Simulation summary

Task: estimate the DFT (r2SCAN) result for Co3Si4Tc (R3).
Answer: maximum magnetic moment on an individual atom 0.75 Bohr magnetons, saturation magnetization 0.25 T, magnitude of the spin polarisation of the Fermi-level density of states 55 % and energy change from FM to the most stable non-FM ordering 13.8 meV per magnetic atom

Task: estimate the DFT (r2SCAN) result for Cs2PbSi (I41/a).
Answer: rigidity modulus 7 GPa and Young's modulus 17 GPa

Task: estimate the hybrid DFT (HSE06) result for Mg4Se3S (P-43m) (temperature: 300).
Answer: HSE06 BTE lattice thermal conductivity κ_L in the best-conducting direction at 300 K 16.60 W/mK, direction-averaged LTC in the isotopically pure limit at 300 K (phonon BTE at the HSE06 level) 17.78 W/mK, relative contribution of four-phonon processes to the scattering of heat-carrying modes at 300 K, from the Boltzmann transport equation with HSE06 12.3 %, phonon mean free path at 50% cumulative lattice thermal conductivity at 300 K (BTE, HSE06) 121.1 nm, a-axis lattice thermal conductivity at 300 K (BTE, HSE06) 16.60 W/mK and lattice thermal conductivity along the b axis at 300 K from the Boltzmann transport equation with HSE06 16.60 W/mK

Task: estimate the r2SCAN+U result for brannerite-type zinc metavanadate.
Answer: rigidity modulus 38 GPa and Young's modulus 95 GPa